Computed values

Q: What does r²SCAN+rVV10 give for the etch step (*Si)(*SiH)2SiF + H2O(g) → (*Si)(*SiH)SiF(OH) + *SiH2 (H2O breaking the Si-Si chain bond) on Si(110), with one H on each top Si atom (1.25 nm² cell)?
A: The change in outward dipole moment per cell from the initial surface to the transition state is 0.11 e Å, the Hirshfeld charge on the reacting O atom at the transition state is -0.18 e, the Hirshfeld charge on the reacting H atom at the transition state is 0.04 e and the change Δp in the outward component of the cell's electric dipole moment from the starting surface to the final state with products adsorbed is 0.17 e Å.